formula & symmetry & case & experimental value & method & net magnetization [μB per atom] \\
\hline
γ-Ni$_2$SiO$_4$ & - & ferromagnetic (001) planes stacked antiferromagnetically & - & DFT (LDA) & 0.00 \\
monoclinic NiWO$_4$ & P2/c & uniaxial strain ε = -3.6% along [001] & - & DFT (r2SCAN) & 0.33 \\
LaMnO3 & Pnma & - & - & DFT (r2SCAN) & 0.80 \\
cubic YNi$_3$Al$_4$O$_{12}$ & Im-3 & - & - & PBE+U & 0.05 \\
trigonal CaMn$_2$P$_2$ & P-3m1 & ferromagnetic (11-20) planes stacked antiferromagnetically & - & DFT-PBE & 0.00 \\
cubic LaFeO$_3$ & - & - & LaFeO3 (orthorhombic perovskite, Pnma): saturation moment per atom = 0.0088 μB (single crystal, in a saturating field, weak ferromagnetic moment of canted antiferromagnet, bulk) & DFT (r2SCAN) & 0.85 \\
Co2NiAgAl4 & Pmmm & -1.5% uniaxial strain along [100], other dimensions held & - & DFT-PBEsol & 0.11 \\
CrNbO4 & I-4m2 & +0.5% biaxial strain in the (110) plane & - & r²SCAN+rVV10 & 0.50 \\
monoclinic ScBi$_2$FeO$_6$ & C2/m & - & - & vdW-DF-cx & 0.25 \\
tetragonal TaMnNaO4 & P4_122 & - & - & PBE+U & 0.00 \\
NiAs-type MnSe & - & biaxially strained by +1% in the (0001) plane & - & DFT-PBE & 0.00 \\
Gd2O2Te & I4/mmm & - & - & DFT (LDA) & 2.80 \\